LAK run on TaC in P63/mmc, no. 194, relaxed from the NiAs structure type finished: D(E) averaged from about 0.2 eV below to about 0.2 eV above E_F = 0.343 states/eV per atom, mean carrier speed at the Fermi energy = 5.419 10⁵ m/s, total energy with respect to the NaCl-type structure = 333.2 meV per atom
HSE06 run on Ta2CoMo6 in C2/m finished: computed energy gap = 0.00 eV